compound	space group	theory	result
Ge4 La1 Mn4 Y1	No. 123	r2SCAN meta-GGA	ρλ along the worst axis 40.8 ×10⁻¹⁶ Ω m²
As1 Ni1 Rh1	No. 129	r2SCAN meta-GGA	ρλ along the worst axis 38.0 ×10⁻¹⁶ Ω m²
K3Ag2CdCl9	P-3m1	r2SCAN+rVV10	ρλ along the worst axis 86.9 ×10⁻¹⁶ Ω m²
Al3 Ca1 Pt2	No. 191	r2SCAN meta-GGA	ρλ along the worst axis 21.5 ×10⁻¹⁶ Ω m²
Cr1 La1 P2 Ru1	No. 119	r2SCAN meta-GGA	ρλ along the worst axis 51.8 ×10⁻¹⁶ Ω m²
Bi4 Ga1 In7	No. 12	r2SCAN+rVV10	ρλ along the worst axis 29.5 ×10⁻¹⁶ Ω m²
B4 Eu1 Os4	No. 86	r2SCAN meta-GGA	ρλ along the worst axis 25.3 ×10⁻¹⁶ Ω m²; current spin polarization -16 %
SrNi4SbAs2	P4/mmm	r2SCAN meta-GGA	ρλ along the worst axis 32.3 ×10⁻¹⁶ Ω m²
Y2TaPt9	P4/mmm	r2SCAN meta-GGA	ρλ along the worst axis 26.5 ×10⁻¹⁶ Ω m²
Cu1 Fe2 Pt1	No. 123	r2SCAN meta-GGA	ρλ along the worst axis 11.7 ×10⁻¹⁶ Ω m²; current spin polarization 44 %
Ag1 Hg1 Sr2	No. 38	r2SCAN meta-GGA	ρλ along the worst axis 23.6 ×10⁻¹⁶ Ω m²
O7 Sr3 Ta2	No. 139	r2SCAN meta-GGA	ρλ along the worst axis 298 ×10⁻¹⁶ Ω m²
Ag1 La1 Mg1 Pd1	No. 160	r2SCAN meta-GGA	ρλ along the worst axis 28.8 ×10⁻¹⁶ Ω m²
Au1 Ba1 Ca1 Zn1	No. 38	r2SCAN meta-GGA	ρλ along the worst axis 35.5 ×10⁻¹⁶ Ω m²
Au8 Ga1 Zn5	No. 82	r2SCAN meta-GGA	ρλ along the worst axis 13.0 ×10⁻¹⁶ Ω m²
Ag4 Sc2 Zn3	No. 69	r2SCAN meta-GGA	ρλ along the worst axis 15.0 ×10⁻¹⁶ Ω m²